Calculated properties

Crystal, Symmetry, Method, Result
O7Si2SrTi, Cmcm, DFT-r2SCAN, elastic constant (C44) 30.9 GPa; elastic constant (C55) 79.5 GPa; elastic constant (C66) 17.5 GPa
FeSe3O9, Cc, r2SCAN+U, mean Bader charge (Fe) 1.61 e; mean Bader charge (Se) 2.64 e; mean Bader charge (O) -1.06 e